Computed values

Formula, Symmetry, Case, Method, Remark, Direct multiphonon capture cross-section at 450 K (electron capture at charge +3) [cm²]
indium gallium zinc oxide InGaZnO₄, P2/m, "N_{O}–Zn_{Ga} center, cations ordered, O site, first shell of 1 Ga + 3 In with mean distance 2.15 Å, m_tot = 1 μB at q = +3 and 2 μB at q = +2, metastable (not lowest-energy) state at q = +2", HSE06 + one-dimensional multiphonon theory, "it has rearranged away from the named sites; an unsure charge correction; from an extrapolated curve; near or past the s-wave limit, so it only shows fast capture; such values missed their lab check badly, and real capture can be far faster", 1.4e-13